InAsS4 (I-4), anion: S by r2SCAN+rVV10 → ΔE_hydrolysis (to H₂S) 0.03 eV per H₂O
Ge1 S6 Si2 (C2/c), anion: S by r2SCANh → ΔE_hydrolysis (to H₂S) -1.25 eV per H₂O
ordered CdSe₀.₂₅S₀.₇₅ (Pmn2₁), anion: S by r2SCAN+rVV10 → ΔE_hydrolysis (to H₂S) 0.49 eV per H₂O
LiGaS₂ (lithium gallium sulfide) (Pna2₁), anion: S by r2SCAN+rVV10 → ΔE_hydrolysis (to H₂S) 0.02 eV per H₂O
Cd7 Cr1 Hg8 S8 Te8 (P1), anion: S by r2SCAN+rVV10 → ΔE_hydrolysis (to H₂S) -0.22 eV per H₂O
Ag2 Be1 S4 Sn1 (I4̄), anion: S by HSE06+D3 → ΔE_hydrolysis (to H₂S) -0.95 eV per H₂O